Calculated properties

bare GaAs(110) surface, reaction Sb(CH3)3(g) → Sb(CH3)2* + CH3* (dissociative adsorption; Sb(CH3)2 goes to the As atom and CH3 to the Ga atom) at two bonded surface atoms (bare Ga and bare As), 1.35 nm² surface cell
functional: RPBE//r2SCAN+rVV10
remark: r2SCAN+rVV10 missed its lab check on barriers; a higher saddle may lie on the way
transition-state energy relative to the adsorbed state: 1.74 eV
transition-state energy relative to the separated reactants: 1.60 eV
reverse reaction barrier: 1.73 eV

silanol-terminated SiO2(101) in the α-cristobalite structure, α_OH = 4.9 OH/nm² (single silanols only), reaction O-Co(MeCp)* + H2O → O-Co(OH)* + MeCpH (co-reactant's ligand exchange; following O-H* + Co(MeCp)2 → O-Co(MeCp)* + MeCpH; the grafted Co is bonded to one O and one OH of the surface), 1.63 nm² surface cell
functional: ωB97M-V//r2SCAN+rVV10
remark: r2SCAN+rVV10 missed its lab check on barriers; a higher saddle may lie on the way; a spin crossing wasn't calculated; the reference surface relaxed to a lower form
transition-state energy relative to the adsorbed state: 1.08 eV
transition-state energy relative to the separated reactants: 0.58 eV
E_a,rev (from adsorbed products): 0.98 eV
overall energy barrier including desorption (largest rise from any state to a later one): 1.21 eV

clean AlN(10-10), reaction B(C2H5)3(g) → B(C2H5)2* + C2H5* (dissociative adsorption; B(C2H5)2 goes to the N atom and C2H5 to the Al atom) at two bonded surface atoms (bare Al and bare N), 1.23 nm² cell
functional: rev-vdW-DF2//r2SCAN+rVV10
remark: r2SCAN+rVV10 missed its lab check on barriers
transition-state energy above the adsorbed reactants: 0.01 eV
transition-state energy relative to the separated reactants: -1.91 eV
reverse barrier height: 0.36 eV

amorphous Al2O3 with 7.2 F per nm², etch step HCl(g) → Cl (on 1 Al) + H (on 1 O), with the surface's O-Al and O-Al parted (HCl splitting its H-Cl bond, starting over Al and O), 1.11 nm² cell
functional: rev-vdW-DF2//r2SCAN+rVV10
remark: not checked against measurements; a lower path may exist; a surface atom is also pulled from its site; one patch of a glass that a learned potential made; the surface is metastable, as it has a lower form
intrinsic activation barrier (referenced to the adsorbed reactants): 0.41 eV
transition-state energy relative to the separated reactants: -0.23 eV
activation energy of the reverse reaction: 0.88 eV

silicon (110) passivated with hydrogen except at the sites involved, reaction I* + H* → HI(g) (recombinative desorption) at two bonded surface atoms (Si-I and Ge-H), 1.25 nm² supercell
functional: HSE06-D3(BJ)//r2SCAN+rVV10
remark: r2SCAN+rVV10 missed its lab check on barriers; the saddle may be that of another motion
barrier height ΔE‡: 2.52 eV
activation barrier for the reverse reaction, starting from the adsorbed products: 0.06 eV
overall energy barrier including desorption (largest rise from any state to a subsequent one): 2.85 eV

Ge(111):H (1 H per top Ge), etch step (*Ge)GeH2(OH) + H2O(g) → *GeH + GeH2(OH)2(g) (H2O breaking the last Ge-Ge back bond), 1.25 nm² surface cell
functional: HSE06-D3(BJ)//r2SCAN+rVV10 with a CCSD(T) cluster correction
remark: r2SCAN+rVV10 missed its lab check on barriers
intrinsic activation barrier (referenced to the adsorbed reactants): 1.75 eV
transition-state energy relative to the separated reactants: 1.47 eV
E_a,rev (from adsorbed products): 1.35 eV

GaN(0001), with three F for every four top Ga atoms, ligand transfer F* + Hacac → acac* + HF, which hands acac to a top Ga atom (originally bonded to 3 N and 3 F), 1.40 nm² cell
functional: ωB97M-V//r2SCAN+rVV10
remark: r2SCAN+rVV10 missed its lab check on barriers; a higher saddle may lie on the way; other bonds change too; the barrier may be largely the molecule's release from another site; the polar slab has an unscreened field
ΔE‡ relative to the adsorbed state: 0.39 eV
transition-state energy relative to the separated reactants: -2.61 eV
reverse activation barrier relative to the adsorbed products: 0.38 eV

pristine rutile SnO2(110), etch step *OH + *OH → *O + H2O(g) (H2O forming from OH and a neighbouring OH; once the site has reacted with 2 HCl), 1.29 nm² surface cell
functional: rev-vdW-DF2//r2SCAN+rVV10
remark: not checked against measurements; sensitive to the slab's thickness; the initial surface may have a lower form
kinetic barrier: 2.14 eV
E_a,rev (from adsorbed products): 0.69 eV

monoclinic HfO2(-111) with hydroxyl coverages of 2.3 OH/nm² (terminal) and 2.3 OH/nm² (bridging), reaction Fe(CO)5 → Fe(CO)4* + CO (neutral ligand's displacement), 1.31 nm² surface cell
functional: r2SCAN+rVV10
remark: not checked against measurements
transition-state energy relative to the adsorbed state: 1.37 eV
transition-state energy relative to the separated reactants: 0.44 eV
E_a,rev (from adsorbed products): 0.59 eV
overall energy barrier including desorption (largest rise from any state to a later one): 1.42 eV

bare cubic zinc-blende ZnS(110), etch step SOCl2(g) → Cl (on 1 Zn) + SOCl (on 1 S) (SOCl2 breaking its S-Cl bond), 1.22 nm² surface cell
functional: rev-vdW-DF2//r2SCAN+rVV10
remark: not checked against measurements; the saddle may be that of another motion
ΔE‡ relative to the adsorbed state: 0.21 eV
transition-state energy relative to the separated reactants: -0.39 eV
E_a,rev: 0.03 eV
overall barrier (largest rise from any state to a later one): 0.21 eV

LiF(100), ligand transfer F* + Ga(CH3)3 → CH3* + GaF(CH3)2, which hands CH3 to a top Li atom (originally bonded to 5 F), 1.18 nm² cell
functional: RPBE//r2SCAN+rVV10
remark: r2SCAN+rVV10 missed its lab check on barriers; no saddle was found; the ligand ends on another atom
ΔE‡ relative to the adsorbed state: 2.01 eV

diamond(111) with every top-layer C capped by a single H, etch step (*C)3CH + O(g) → (*C)3C• + OH(g) (O• taking H), 0.88 nm² surface cell
functional: r2SCAN+rVV10
remark: this method missed its lab check on barriers; a spin crossing wasn't calculated; no saddle was found; semilocal DFT tends to lower or remove radicals' barriers; the barrier from the intact adsorbed state is unknown
E_TS − E_IS: 0.00 eV

otherwise clean InN(10-10), reaction H2(g) + CH3* → H* + CH4(g) (exchange with a surface group; the molecule's H atom bonds to the surface group's C atom, and the rest of the molecule stays on the surface) at a surface In atom, a neighbouring N bears H, 1.61 nm² cell
functional: rev-vdW-DF2//r2SCAN+rVV10
remark: not checked against measurements
transition-state energy relative to the adsorbed state: 1.10 eV
transition-state energy relative to the separated reactants: 1.00 eV
E_a,rev (from adsorbed products): 1.13 eV
overall energy barrier including desorption (largest rise from any state to a later one): 1.10 eV

clean GaP(001)-2×4 with mixed dimers, reaction H2O(g) → OH* + H* (dissociative adsorption; OH goes to the Ga atom and H to the P atom) at the two atoms of one dimer (bare Ga and bare P), 2.36 nm² cell
functional: rev-vdW-DF2//r2SCAN+rVV10
remark: r2SCAN+rVV10 missed its lab check on barriers
transition-state energy above the adsorbed reactants: 0.67 eV
transition-state energy relative to the separated reactants: 0.20 eV
reverse barrier height: 0.88 eV

H-covered Si(001)-2×1, reaction CH3(g) + H* → CH4(g) (abstraction by a radical) at a surface Si atom, 2.36 nm² cell
functional: RPBE//r2SCAN+rVV10
remark: r2SCAN+rVV10 missed its lab check on barriers
transition-state energy above the adsorbed reactants: 0.00 eV
transition-state energy relative to the separated reactants: 0.07 eV
activation barrier for the reverse reaction, starting from the adsorbed products: 1.25 eV
overall energy barrier including desorption (largest rise from any state to a subsequent one): 0.07 eV

bare (111)-oriented bixbyite In2O3 surface, etch step CCl4(g) → CCl3 (near the surface, with no covalent bond to it) + Cl (on 2 In), where the CCl3 is held as a cation (CCl4 breaking its C-Cl bond), 1.78 nm² surface cell
functional: rev-vdW-DF2//r2SCAN+rVV10
remark: not checked against measurements
intrinsic activation barrier (referenced to the adsorbed reactants): 0.56 eV
transition-state energy relative to the separated reactants: -0.16 eV
activation energy of the reverse reaction: 0.19 eV
overall energy barrier (largest rise from any state to a later one): 0.56 eV

bare Re(0001), reaction H2 → H* + H* (dissociative adsorption), 1.05 nm² cell
functional: RPBE//r2SCAN+rVV10
remark: r2SCAN+rVV10 missed its lab check on barriers
transition-state energy relative to the adsorbed state: 0.07 eV
transition-state energy relative to the separated reactants: -0.13 eV
reverse reaction barrier: 1.05 eV

hydroxylated anatase TiO2(001) with 4.7×10¹⁴ cm⁻² terminal OH groups, reaction O-H* + Ti(OEt)4 → O-Ti(OEt)3* + EtOH (first ligand exchange), 1.28 nm² surface cell
functional: r2SCAN+rVV10
remark: this method missed its lab check on barriers; no saddle was found; the barrier from the intact adsorbed state is unknown; the path is probably at a poor site
E_a from the start of the path: 0.00 eV

otherwise H-covered 4H-SiC(000-1) with bilayer steps, reaction BH2* → BH* + H* (decomposition of an adsorbed fragment; the group's H moves to a surface Si atom that is two bonds from its site) at two neighbouring atoms of a step's edge (Si-BH2 and bare Si), 2.62 nm² cell
functional: rev-vdW-DF2//r2SCAN+rVV10
remark: r2SCAN+rVV10 missed its lab check on barriers; a higher saddle may lie on the way
forward reaction barrier, E_a,fwd: 0.74 eV
reverse reaction barrier: 0.16 eV

bare rutile GeO2(110), etch step CF3I(g) → CF3 (on 1 O) + I (on 1 Ge) (CF3I breaking its C-I bond), 1.07 nm² cell
functional: RPBE//r2SCAN+rVV10
remark: not checked against measurements; sensitive to the slab's thickness
intrinsic activation barrier (referenced to the adsorbed reactants): 1.93 eV
transition-state energy relative to the separated reactants: 2.07 eV
activation energy of the reverse reaction: 2.43 eV
overall energy barrier (largest rise from any state to a later one): 2.07 eV

bare β-Si3N4(0001), reaction AlMe3 → AlMe2* + Me* (dissociative adsorption), 1.50 nm² cell
functional: r2SCAN+rVV10
remark: this method missed its lab check on barriers; no saddle was found; the barrier from the intact adsorbed state is unknown
forward barrier relative to the initial state of the path: 0.00 eV

HfF4 (amorphous), ligand transfer F* + BBr3 → Br* + BFBr2, which hands Br to a top Hf atom (originally bonded to 6 F), 1.39 nm² surface cell
functional: HSE06-D3(BJ)//r2SCAN+rVV10
remark: r2SCAN+rVV10 missed its lab check on barriers; one site of one small amorphous model
E_TS − E_IS: 0.03 eV
transition-state energy relative to the separated reactants: -0.37 eV
reverse activation barrier relative to the adsorbed products: 0.39 eV

unpassivated Al(111) surface, reaction SiH3* → SiH2* + H* (further dissociation; following SiH4 → SiH3* + H*; the grafted Si is bonded to one Al of the surface), 1.10 nm² surface cell
functional: RPBE//r2SCAN+rVV10
remark: not checked against measurements
forward reaction barrier, E_a,fwd: 0.45 eV

clean (001)-oriented slab of monoclinic ZrO2, etch step NF3(g) → F (on 2 Zr) + NF2 (near the surface, with no covalent bond to it) (NF3 breaking its N-F bond), 1.07 nm² surface cell
functional: r2SCAN+rVV10
remark: not checked against measurements; the surface is metastable, as it has a lower form
ΔE‡ relative to the adsorbed state: 0.15 eV
transition-state energy relative to the separated reactants: -0.33 eV
E_a,rev: 0.83 eV
overall barrier (largest rise from any state to a later one): 0.15 eV